| Formula | System | Theory | Remark | Bonded Si–H distance [Å] | Minimum Si–Si bond length [Å] | Maximum bond distance r_max(Si–Si) [Å] |
|---|---|---|---|---|---|---|
| H-terminated Si(111) (one H per top-layer Si atom) | surface Si atom (bonded to H and 3 Si; 0.9 Å below the adsorbate-free surface's top heavy atom) beside reacted F2 (split into 2 × F (on Si)), coverage 0.87 × 10¹⁴ cm⁻² | r2SCAN+rVV10 | other products may be lower | 1.50 | 2.31 | 2.33 |